Computed values

With TASK, we obtain for H_i near the SiO2/Si0.75Ge0.25(110) interface, Si0.75Ge0.25 strained to Si (on the a-SiO2 side, 1.3 Å from interface 1, bonds: 1 O at charge +1, 1 Si at charge -1) (remark: one site in one model; a metastable level in HSE06; its rebonding leaves an atom further out short of a bond; the same calculation in HSE06 missed its lab check) a Fermi level position above the Si0.75Ge0.25 VBM where the stable charge state changes between 0 and -1 of 0.10 eV.